Within HSE06, the (F_{N}–Al_{Ga}) defect complex in hexagonal GaN (charge +1, spin 1/2, about Cs symmetry, nucleus: F with 1 Al at 1.81 Å, part of the defect, 2.66 Å from the atom with the most spin) (remark: this charge is never the stable one; in a test radical the isotropic part was over 25% off the all-electron value) is found to have a principal ¹⁹F hyperfine value (smallest in size) of 1413 MHz, a principal ¹⁹F hyperfine value (middle in size) of 1416 MHz, a principal ¹⁹F hyperfine value (largest in size) of 1692 MHz and a core-polarization part of the isotropic ¹⁹F hyperfine coupling of -27.9 MHz.